Computed values

crystal; symmetry; case; functional; remark; result
α-cristobalite SiO2(101) surface with 4.9 NH2/nm²; -; band of the free N-H stretch of weakly hydrogen-bonded NH2 bonded to Hf and Si (one mode per cell) at the reacting site after the step N-H* + HfCl4 → N-HfCl3* + HCl, A_cell = 1.6 nm²; PBEsol; "such values missed their lab check in r2SCAN+rVV10; one of several forms of this termination; the product may have lower forms"; band position (harmonic approximation) 3429 cm-1
o-hafnia; Pca21, no. 29; defect pair of a La-for-Hf substitution and a N-for-O substitution, charge +2, at a 3-fold site of O, C1 symmetry, local vibrational mode: the only one, mainly a stretch of O-N; PBEsol at r2SCAN's lattice; its lab check passed, but had no case like this; harmonic wavenumber ν̃ 914 cm-1